DFT results

- gold indium telluride (AuInTe2), neutral vacant Au site (Va(Au)) in a sheet, 32-atom host supercell: HLE17 net spin moment of the cell 1 μB, largest spin moment on one atom 0.272 μB
- Mg3BN3 (P4/mmm), Mn substituting for Mg (5-fold site), 1 in 24: OFR2 net spin moment of the cell 5 μB, largest spin moment on one atom 4.122 μB
- α-zinc orthovanadate, substitutional Re on the vanadium site (Re(V)), 1 in every 4 substituted: LAK net spin moment of the cell 1.999 μB, largest spin moment on one atom 1.551 μB
- mercury zinc telluride (HgZn3Te4) (R3m), substitutional Bi on the Te site (Bi(Te)) (site 4 of 4), 1 in every 16 substituted: PBEsol (remark: doubtful: the moment doesn't fit the electron count, so bands are partly filled on this k-mesh) net spin moment of the cell 0.511 μB, largest spin moment on one atom 0.071 μB
- indium gallium nitride (In3Ga2N5) (Imm2), neutral vacant In site (Va(In)) (site 1 of 2), 30-atom host supercell: r2SCAN net spin moment of the cell 3 μB, largest spin moment on one atom 0.715 μB
- KH3Cu2P2O8F2 (C2/m), neutral vacant H site (Va(H)) (2-fold site), 36-atom host supercell: r2SCAN+D3(BJ)-ATM net spin moment of the cell 5 μB, largest spin moment on one atom 0.842 μB
- Ruddlesden-Popper strontium orthotitanate (I4/mmm), substitutional Cu on the Ti site (Cu(Ti)), 1 in every 5 substituted: PBEsol net spin moment of the cell 1 μB, largest spin moment on one atom 0.331 μB
- strontium hafnium titanium oxide (Sr4Hf3TiO12) (P-1), substitutional N on the O site (N(O)) (site 5 of 6), 1 in every 24 substituted: r2SCAN net spin moment of the cell 1 μB, largest spin moment on one atom 0.537 μB
- Np2Se5 (P42/nmc), neutral Se vacancy (4-fold site), 28-atom cell: r2SCAN (remark: doubtful) net spin moment of the cell 28 μB
- TiGeO4 (I41md), neutral Ti vacancy, 48-atom cell: HSE06 (remark: doubtful) net spin moment of the cell 4 μB
- copper gallium tungsten oxide (CuGaW2O8) (C2/c), neutral vacant Cu site (Va(Cu)), 48-atom host supercell: vdW-DF-cx net spin moment of the cell 1 μB, largest spin moment on one atom 0.279 μB
- CsLiTeCl6 (P312), neutral Cs self-interstitial (Cs(i)), 27-atom host supercell: LDA (remark: doubtful) net spin moment of the cell 0.005 μB, largest spin moment on one atom 0.000 μB
- GaAl6As6Sb (Cm), neutral Al-on-As antisite (site 2 of 6), 42-atom cell: r2SCAN net spin moment of the cell 2 μB, largest spin moment on one atom 0.335 μB
- lanthanum nickel oxide (LaNiO3) (R-3c), substitutional Li on the Ni site (Li(Ni)), 1 in every 8 substituted: HSE03 net spin moment of the cell 5 μB, largest spin moment on one atom 1.278 μB
- zinc-blende BeSe (F-43m), Rh substituting for Be, 1 in 27: PBEsol+SOC net spin moment of the cell 2.993 μB, largest spin moment on one atom 1.544 μB, largest orbital moment on one atom, in size 0.180 μB
- potassium manganese selenide (K2MnSe2) (Ibam), substitutional Cu on the Mn site (Cu(Mn)), 1 in every 6 substituted: r2SCAN+rVV10 (remark: not the ground state) net spin moment of the cell 24 μB, largest spin moment on one atom 4.399 μB